DFT results

cyclo[C(CCH)CCHCHCHCH]* → cyclo[C(C)CCHCHCHCH]* + CH* on the Ru(10-15) surface by harmonic transition-state theory on r²SCAN+rVV10//rev-vdW-DF2 (remark: the same calculation in rev-vdW-DF2 missed its lab check on barriers) → 200 °C forward rate constant, log10(k/s⁻¹) 3.2, 300 °C forward rate constant, log10(k/s⁻¹) 4.9, 400 °C forward rate constant, log10(k/s⁻¹) 6.2, log₁₀(k_−1/s⁻¹), reverse step, per site with θ = 1 for each reacting adsorbate, T = 300 °C 0.5
cleavage of hydrogen from surface-bound CH2CH, with C2H2 and H both staying adsorbed, on Al3Ta(110) terminated by aluminum by harmonic transition-state theory on rev-vdW-DF2 (remark: this method missed its lab check on barriers) → 200 °C forward rate constant, log10(k/s⁻¹) 3.6, 300 °C forward rate constant, log10(k/s⁻¹) 5.2, 400 °C forward rate constant, log10(k/s⁻¹) 6.2, log₁₀(k_−1/s⁻¹), reverse step, per site with θ = 1 for each reacting adsorbate, T = 300 °C 9.6
cyclo[C(CCH2)CCHCHCH]* + * → cyclo[C(CCH)CCHCHCH]* + H* on NiSi(111) (Ni/Si-terminated) by harmonic transition-state theory on rev-vdW-DF2 (remark: this method missed its lab check on barriers) → 200 °C forward rate constant, log10(k/s⁻¹) 3.7, 300 °C forward rate constant, log10(k/s⁻¹) 5.5, 400 °C forward rate constant, log10(k/s⁻¹) 6.8, log₁₀(k_−1/s⁻¹), reverse step, per site with θ = 1 for each reacting adsorbate, T = 300 °C 1.5
reaction TaH2Cp2* → TaH2(Cp)* + (Cp)* on Si-terminated TaSi2(10-12) by harmonic transition-state theory on RPBE//rev-vdW-DF2 (remark: the barrier may be far too high, as the path may not begin at the reactant's lowest pose) → 200 °C forward rate constant, log10(k/s⁻¹) 0.0, 300 °C forward rate constant, log10(k/s⁻¹) 2.3, 400 °C forward rate constant, log10(k/s⁻¹) 4.0
the reaction Al(CH3CH(CH2)CH3)Cl* → AlCl* + CH3CH(CH2)CH3* on Al-terminated θ-CuAl2(001) by harmonic transition-state theory on RPBE//rev-vdW-DF2 → 200 °C forward rate constant, log10(k/s⁻¹) 6.6, 300 °C forward rate constant, log10(k/s⁻¹) 7.7, 400 °C forward rate constant, log10(k/s⁻¹) 8.5, log₁₀(k_−1/s⁻¹), reverse step, per site with θ = 1 for each reacting adsorbate, T = 300 °C 10.3
the reaction SiClI* → SiI* + Cl* on Co/Si-terminated CoSi(100) by harmonic transition-state theory on optB88-vdW//rev-vdW-DF2 (remark: the same calculation in rev-vdW-DF2 missed its lab check on barriers) → 200 °C forward rate constant, log10(k/s⁻¹) 9.8, 300 °C forward rate constant, log10(k/s⁻¹) 10.3, 400 °C forward rate constant, log10(k/s⁻¹) 10.6, log₁₀(k_−1/s⁻¹), reverse step, per site with θ = 1 for each reacting adsorbate, T = 300 °C 9.5
reaction Ru(tmm)(CO)2* → Ru(CO)2* + tmm* on Al-terminated RuAl(100), tmm: trimethylenemethane by harmonic transition-state theory on optB88-vdW//rev-vdW-DF2 (remark: the same calculation in rev-vdW-DF2 missed its lab check on barriers; a bond is so stretched that an adsorbate may be little more than its pieces) → 200 °C forward rate constant, log10(k/s⁻¹) 9.9, 300 °C forward rate constant, log10(k/s⁻¹) 10.5, 400 °C forward rate constant, log10(k/s⁻¹) 10.9
dissociation of adsorbed CH3CH(CH3)NCHCNCH(CH3)CH3 into adsorbed CH3CH(CH3)NCHC and CH3CH(CH3)N on the Si-terminated CoSi2(111) surface by harmonic transition-state theory on r²SCAN+rVV10//rev-vdW-DF2 (remark: the same calculation in rev-vdW-DF2 missed its lab check on barriers) → 200 °C forward rate constant, log10(k/s⁻¹) -0.4, 300 °C forward rate constant, log10(k/s⁻¹) 1.9, 400 °C forward rate constant, log10(k/s⁻¹) 3.6, log₁₀(k_−1/s⁻¹), reverse step, per site with θ = 1 for each reacting adsorbate, T = 300 °C 5.6